* MgZn7Se8 (F-43m): HSE06 with spin-orbit coupling where it matters, averaged at 300 K, over all directions mean hole mass in HSE06 0.72 mₑ
* InCd$_{2}$AgS$_{4}$ (Pmn2$_{1}$, No. 31), carriers: holes: HSE06 with spin-orbit coupling where it matters, averaged at 300 K, over all directions mean hole mass in HSE06 1.19 mₑ
* VZn$_{2}$N$_{3}$ (Cmc2$_{1}$, No. 36): HSE06 with spin-orbit coupling where it matters, averaged at 300 K, over all directions mean hole mass in HSE06 1.17 mₑ
* Al$_{3}$AgAs$_{2}$Se$_{2}$ (P$\bar{4}$m2, No. 115): HSE06 with spin-orbit coupling where it matters, averaged at 300 K, over all directions mean hole mass in HSE06 0.92 mₑ
* ZnBeTe2 (I-42d): HSE06 with spin-orbit coupling where it matters, averaged at 300 K, over all directions mean hole mass in HSE06 0.43 mₑ
* Hg$_{3}$Tl$_{2}$Te$_{4}$ (C2/c, No. 15): HSE06 with spin-orbit coupling where it matters, averaged at 300 K, over all directions mean hole mass in HSE06 0.41 mₑ
* ordered Ga$_{0.25}$Al$_{0.75}$N (Pmn2$_{1}$, No. 31): HSE06 with spin-orbit coupling where it matters, averaged at 300 K, over all directions mean hole mass in HSE06 1.08 mₑ
* AgAsO$_{2}$ (Pbca, No. 61), carriers: holes: HSE06 with spin-orbit coupling where it matters, averaged at 300 K, over all directions mean hole mass in HSE06 5.89 mₑ
* GaCd$_{2}$AgS$_{4}$ (Pmn2$_{1}$, No. 31): HSE06 with spin-orbit coupling where it matters, averaged at 300 K, over all directions mean hole mass in HSE06 1.07 mₑ
* Nb$_{2}$PS$_{10}$ (P2$_{1}$2$_{1}$2, No. 18): HSE06 with spin-orbit coupling where it matters, averaged at 300 K mean hole mass in HSE06 2.77 mₑ
* TaAgCa$_{2}$O$_{6}$ (P2$_{1}$/m, No. 11): HSE06 with spin-orbit coupling where it matters, averaged at 300 K, over all directions mean hole mass in HSE06 1.55 mₑ
* GaPrBa$_{2}$Se$_{5}$ (Cmc2$_{1}$, No. 36): HSE06 with spin-orbit coupling where it matters, averaged at 300 K (remark: without spin-orbit coupling) mean hole mass in HSE06 0.69 mₑ
* MgCu$_{2}$GeTe$_{4}$ (I$\bar{4}$2m, No. 121), carriers: holes: HSE06 with spin-orbit coupling where it matters, averaged at 300 K, over all directions mean hole mass in HSE06 0.45 mₑ
* RuLaCa$_{2}$O$_{6}$ (Pc, No. 7): HSE06 with spin-orbit coupling where it matters, averaged at 300 K, over all directions (remark: without spin-orbit coupling) mean hole mass in HSE06 4.46 mₑ
* GaCuSeS (I2$_{1}$2$_{1}$2$_{1}$, No. 24): HSE06 with spin-orbit coupling where it matters, averaged at 300 K, over all directions mean hole mass in HSE06 0.73 mₑ
* monoclinic Cu$_{2}$GeS$_{3}$: HSE06 with spin-orbit coupling where it matters, averaged at 300 K, over all directions mean hole mass in HSE06 0.61 mₑ